Simulation summary

PbSiC2 (P3m1), (11-20) surface, 3.4 Å film / rSCAN (remark: doubtful: it includes the strain energy of another functional's geometry) / E_surf 0.9 J/m^2
LaYO3 (P3m1), (11-20) surface, 7.6 Å film / GGA-PBEsol / E_surf 1.1 J/m^2